Calculations on the reaction [C4H9S]* + CoCp(CO)2 → [C4H9S]Co(C5H5)(CO)* + CO (CoCp(CO)2 = dicarbonyl(cyclopentadienyl)cobalt) at a full inhibitor layer of butanethiol (bound by BuSH → C4H9S* + ½ H2; 6.1 per nm²), less one molecule per cell, on bare Cu(111) slab (1.48 nm² supercell, gas pressure 10 Pa) with transition-state theory on r2SCAN+rVV10 (remark: not checked against measurements; the top may be a constrained point on the way into the layer; with estimated vibrations) yield a log10 of the net rate per site in s⁻¹ at 150 °C, ignoring competing reactions of -18.7, a log10 of the net rate per site in s⁻¹ at 250 °C, ignoring competing reactions of -15.3 and a log10 of the net rate per site in s⁻¹ at 350 °C, ignoring competing reactions of -12.9.
Calculations on the reaction Ru(EtCp)2 → C14H17Ru* + H* (by C-H scission, on the surface's metal atoms; Ru(EtCp)2 = bis(ethylcyclopentadienyl)ruthenium) at a full inhibitor layer of (dimethylamino)trimethylsilane (bound by SiMe3(NMe2) → SiC3H9* + C2H6N*; 1.1 per nm²), less one molecule per cell, on Mo(110) with a (2×1) array of threefold-coordinated O adatoms at a coverage of 0.5 ML (1.82 nm² supercell, gas pressure 10 Pa) with transition-state theory on optB88-vdW//r2SCAN+rVV10 (remark: not checked against measurements; assumes that the H is carried off; with estimated vibrations) yield a log10 of the net rate per site in s⁻¹ at 150 °C, ignoring competing reactions of 3.3, a log10 of the net rate per site in s⁻¹ at 250 °C, ignoring competing reactions of 2.8 and a log10 of the net rate per site in s⁻¹ at 350 °C, ignoring competing reactions of 2.2.
Calculations on the reaction RuCpEt(CO)2 → Ru(C5H5)Et(CO)* + CO* (RuCpEt(CO)2 = dicarbonyl(cyclopentadienyl)(ethyl)ruthenium) on bare Co(0001) slab (0.84 nm² supercell, gas pressure 10 Pa) with transition-state theory on r2SCAN+rVV10 (remark: this method missed its lab check on sticking probabilities) yield a log10 of the net rate per site in s⁻¹ at 150 °C, ignoring competing reactions of 4.2, a log10 of the net rate per site in s⁻¹ at 250 °C, ignoring competing reactions of 4.2, a log10 of the net rate per site in s⁻¹ at 350 °C, ignoring competing reactions of 4.1 and a log10 of the net rate per site in s⁻¹ at 450 °C, ignoring competing reactions of 4.0.
With transition-state theory on optB88-vdW//r2SCAN+rVV10, we obtain for the reaction [C6H5N]H* + Hf(NMe2)4 → [C6H5N]Hf(NMe2)3* + HNMe2 (Hf(NMe2)4 = tetrakis(dimethylamido)hafnium) at a full inhibitor layer of aniline (bound by aniline → C6H6N* + ½ H2; 3.3 per nm²) on bare Ru(10-10) slab (0.92 nm² supercell, gas pressure 10 Pa) (remark: not checked against measurements; crowded by its periodic images; its electronic state is in doubt; r2SCAN+rVV10's magnetism here may be an artefact; with estimated vibrations) a log10 of the net rate per site in s⁻¹ at 150 °C, ignoring competing reactions of -9.4, a log10 of the net rate per site in s⁻¹ at 250 °C, ignoring competing reactions of -8.9 and a log10 of the net rate per site in s⁻¹ at 350 °C, ignoring competing reactions of -8.5.
Calculations on the reaction O-[C3H9Si]* + Y(MeCp)3 → O-Y(MeCp)2* + [C3H9Si]MeCp (Y(MeCp)3 = tris(methylcyclopentadienyl)yttrium) at a full inhibitor layer of (dimethylamino)trimethylsilane (bound by SiMe3(NMe2) + H* → SiC3H9* + C2H7N; 2.5 per nm²), less one molecule per cell, on amorphous HfO2 with 6.7 OH per nm² (1.19 nm² cell, gas at 10 Pa) with transition-state theory on optB88-vdW//r2SCAN+rVV10 (remark: not checked against measurements; a higher saddle may lie on the way; a spectator ligand has slipped on or left its metal; one patch of a glass that a learned potential made; with estimated vibrations) yield a log10 of the net rate per site in s⁻¹ at 150 °C, ignoring competing reactions of -29.8, a log10 of the net rate per site in s⁻¹ at 250 °C, ignoring competing reactions of -24.1 and a log10 of the net rate per site in s⁻¹ at 350 °C, ignoring competing reactions of -20.8.
Calculations on the reaction [C6H6N]* + WCl5 → Cl* + [C6H6N]WCl4 at a full inhibitor layer of aniline (bound by aniline → C6H6N* + ½ H2; 4.5 per nm²) on bare TiN(100) surface (1.78 nm² supercell, gas pressure 10 Pa) with transition-state theory on r2SCAN+rVV10 (remark: not checked against measurements; from a constrained structure, not a true saddle; in the adsorbed product the ligand only bridges to the surface; its electronic state is in doubt; the adsorbed precursor is ionized, so this holds only at about one per cell; the separated products may be too high; the top may be a constrained point on the way into the layer; with estimated vibrations) yield a log10 of the net rate per site in s⁻¹ at 250 °C, ignoring competing reactions of -11.7, a log10 of the net rate per site in s⁻¹ at 400 °C, ignoring competing reactions of -9.6 and a log10 of the net rate per site in s⁻¹ at 550 °C, ignoring competing reactions of -8.2.
Calculations on the reaction N-H* + Hf(NMe2)4 → N-Hf(NMe2)3* + HNMe2 (Hf(NMe2)4 = tetrakis(dimethylamido)hafnium) at a full inhibitor layer of (3-aminopropyl)triethoxysilane (bound by APTES → SiC9H22NO3* + H*; 1.7 per nm²), less one molecule per cell, on amorphous Si3N4 with 4.3 NH2 and 4.3 NH per nm² (1.16 nm² cell, gas at 10 Pa) with transition-state theory on r2SCAN+rVV10 (remark: not checked against measurements; its edge-sharing tetrahedra may be unusually reactive; one patch of a glass that a learned potential made; the slab has a lower form; with estimated vibrations) yield a log10 of the net rate per site in s⁻¹ at 150 °C, ignoring competing reactions of 0.5, a log10 of the net rate per site in s⁻¹ at 250 °C, ignoring competing reactions of -1.1 and a log10 of the net rate per site in s⁻¹ at 350 °C, ignoring competing reactions of -2.2.
With transition-state theory on optB88-vdW//r2SCAN+rVV10, we obtain for the reaction O-[C3H9Si]* + TiBr4 → O-TiBr3* + [C3H9Si]Br at a full inhibitor layer of (dimethylamino)trimethylsilane (bound by SiMe3(NMe2) + H* → SiC3H9* + C2H7N; 2.8 per nm²), less one molecule per cell, on amorphous SiO2 with 4.1 OH per nm² (1.45 nm² cell, gas at 10 Pa) (remark: not checked against measurements; one patch of a glass that a learned potential made; the slab has a lower form; with estimated vibrations) a log10 of the net rate per site in s⁻¹ at 250 °C, ignoring competing reactions of -14.0, a log10 of the net rate per site in s⁻¹ at 400 °C, ignoring competing reactions of -11.0 and a log10 of the net rate per site in s⁻¹ at 550 °C, ignoring competing reactions of -9.0.
Calculations on the reaction SiH3(NSi2H6) → SiH3* + NSi2H6* at a full inhibitor layer of butanethiol (bound by BuSH → C4H9S* + ½ H2; 6.1 per nm²), less one molecule per cell, on bare W(110) slab (1.48 nm² supercell, gas pressure 10 Pa) with transition-state theory on optB88-vdW//r2SCAN+rVV10 (remark: not checked against measurements; from a constrained structure, not a true saddle; other bonds change too; the inhibitors move aside, over an unknown barrier; the reference layer relaxed to a lower form; the top may be a constrained point on the way into the layer; with estimated vibrations) yield a log10 of the net rate per site in s⁻¹ at 150 °C, ignoring competing reactions of -4.0, a log10 of the net rate per site in s⁻¹ at 250 °C, ignoring competing reactions of -3.3 and a log10 of the net rate per site in s⁻¹ at 350 °C, ignoring competing reactions of -4.1.
With transition-state theory on r2SCAN+rVV10, we obtain for the reaction Hf(NMe2)4 → C8H23HfN4* + H* (by C-H scission, with the H going to the surface's N; Hf(NMe2)4 = tetrakis(dimethylamido)hafnium) on clean c-TaN(100), distorted (1.54 nm² supercell, gas pressure 10 Pa) (remark: this method missed its lab check on sticking probabilities; a structure isn't fully relaxed; includes a rearrangement of the surface; the ideal slab's distortion is peculiar to this cell; the product can fall back, so it assumes a further step that takes 1 s; with estimated vibrations) a log10 of the net rate per site in s⁻¹ at 150 °C, ignoring competing reactions of -16.2, a log10 of the net rate per site in s⁻¹ at 250 °C, ignoring competing reactions of -13.5, a log10 of the net rate per site in s⁻¹ at 350 °C, ignoring competing reactions of -11.7 and a log10 of the net rate per site in s⁻¹ at 450 °C, ignoring competing reactions of -10.3.
With transition-state theory on r2SCAN+rVV10, we obtain for the reaction O-H* + Hf(NMe2)4 → O-Hf(NMe2)3* + HNMe2 (Hf(NMe2)4 = tetrakis(dimethylamido)hafnium) at a full inhibitor layer of pyridine (bound by pyridine → pyridine*; 1.9 per nm²), less one molecule per cell, on OH-terminated disordered RuO2 layer on Ru(0001) at 3.8 OH/nm², modelling native ruthenium oxide (1.57 nm² supercell, gas pressure 10 Pa) (remark: not checked against measurements; from a constrained structure, not a true saddle; one patch of a glass that a learned potential made; with estimated vibrations) a log10 of the net rate per site in s⁻¹ at 150 °C, ignoring competing reactions of 4.1, a log10 of the net rate per site in s⁻¹ at 250 °C, ignoring competing reactions of 4.1 and a log10 of the net rate per site in s⁻¹ at 350 °C, ignoring competing reactions of 4.0.
With transition-state theory on rev-vdW-DF2//r2SCAN+rVV10, we obtain for the reaction O-[C4H12NSi]* + WF6 → O-WF5* + [C4H12NSi]F at a full inhibitor layer of bis(dimethylamino)dimethylsilane (bound by SiMe2(NMe2)2 + H* → SiC4H12N* + C2H7N; 1.8 per nm²) on a-Al2O3 with a surface OH coverage of 7.2 per nm² (1.11 nm² supercell, gas pressure 10 Pa) (remark: not checked against measurements; an unconfirmed saddle; one patch of a glass that a learned potential made; the slab has a lower form; with estimated vibrations) a log10 of the net rate per site in s⁻¹ at 400 °C, ignoring competing reactions of -9.8 and a log10 of the net rate per site in s⁻¹ at 550 °C, ignoring competing reactions of -8.1.
Calculations on the reaction O-H* + MoO2Cl2 → O-MoO2Cl* + HCl at a full inhibitor layer of bis(dimethylamino)dimethylsilane (bound by SiMe2(NMe2)2 + H* → SiC4H12N* + C2H7N; 2.0 per nm²) on amorphous MoO3 with 4.1 OH per nm² (a model of molybdenum's native oxide) (1.46 nm² cell, gas at 10 Pa) with transition-state theory on r2SCAN+rVV10 (remark: not checked against measurements; from a constrained structure, not a true saddle; one patch of a glass that a learned potential made; with estimated vibrations) yield a log10 of the net rate per site in s⁻¹ at 250 °C, ignoring competing reactions of -0.2, a log10 of the net rate per site in s⁻¹ at 400 °C, ignoring competing reactions of -0.4 and a log10 of the net rate per site in s⁻¹ at 550 °C, ignoring competing reactions of -0.5.
Calculations on the reaction Ru(EtCp)2 → C14H17Ru* + H* (by C-H scission; Ru(EtCp)2 = bis(ethylcyclopentadienyl)ruthenium) at a full inhibitor layer of aniline (bound by aniline → C6H6N* + ½ H2; 3.0 per nm²) on bare Rh(111) slab (0.99 nm² supercell, gas pressure 10 Pa) with transition-state theory on optB88-vdW//r2SCAN+rVV10 (remark: not checked against measurements; assumes that the H is carried off; crowded by its periodic images; its electronic state is in doubt; r2SCAN+rVV10's magnetism here may be an artefact; with estimated vibrations) yield a log10 of the net rate per site in s⁻¹ at 150 °C, ignoring competing reactions of -7.3, a log10 of the net rate per site in s⁻¹ at 250 °C, ignoring competing reactions of -4.8 and a log10 of the net rate per site in s⁻¹ at 350 °C, ignoring competing reactions of -4.2.
Calculations on the reaction MoCl3(μ-O)* + H2 → MoHCl2(μ-O)* + HCl on Si(100)-(2×1), with one H on each dimer atom, carrying the product of MoOCl4 → MoOCl3* + Cl* (opening one of the surface's Si-Si bonds) (1.18 nm² cell, gas at 10 Pa) with transition-state theory on r2SCAN+rVV10 (remark: not checked against measurements; a lower path may exist; other bonds change too; the precursor's own reaction is doubtful) yield a log10 of the net rate per site in s⁻¹ at 150 °C, ignoring competing reactions of -8.4, a log10 of the net rate per site in s⁻¹ at 250 °C, ignoring competing reactions of -6.4, a log10 of the net rate per site in s⁻¹ at 350 °C, ignoring competing reactions of -5.0 and a log10 of the net rate per site in s⁻¹ at 450 °C, ignoring competing reactions of -3.9.